Ag2NiGeSe4 [I-4], spins alternating (110) planes
functional: GGA-PBEsol
D_calc: 5.997 g/cm^3
mean nearest-neighbour distance: 2.374 angstrom

Ca3Y2MoO9 [P-3m1, #164]
functional: HSE
D_calc: 4.097 g/cm^3
mean nearest-neighbour distance: 2.127 angstrom
a: 5.946 angstrom
lattice constant c: 7.122 angstrom
average distance from the Ca site to its 12 nearest neighbors: 2.951 angstrom

Co4NiAg3 [R-3m, #166]
functional: r²SCAN
D_calc: 9.571 g/cm^3
mean nearest-neighbour distance: 2.665 angstrom
a: 5.335 angstrom
lattice constant c: 13.05 angstrom
average distance from the Ag site to its 12 nearest neighbors: 2.666 angstrom

YCoAl4 [Cmcm, #63]
functional: GGA-PBEsol
D_calc: 4.218 g/cm^3
mean nearest-neighbour distance: 2.522 angstrom
a: 4.027 angstrom
length of lattice vector b: 15.44 angstrom
lattice constant c: 6.480 angstrom
average distance from the Y site to its 15 nearest neighbors: 3.138 angstrom